Calculations on PdNiGe₂ [Pmn2₁] with MACE-MPA-0 (machine-learned potential) yield an arithmetic mean of the Voigt and Reuss shear moduli of 44.27 GPa and an isotropic Young's modulus in the Voigt–Reuss–Hill (VRH) scheme of 118.2 GPa.